Simulation summary

Task: estimate the hybrid DFT (HSE06) result for interstitial F in bixbyite In2O3 [Ia-3].
Answer: shortest F–In separation, defect charge +1 2.27 Å, shortest F–In separation, defect charge 0 2.14 Å and shortest F–In separation, defect charge -1 2.23 Å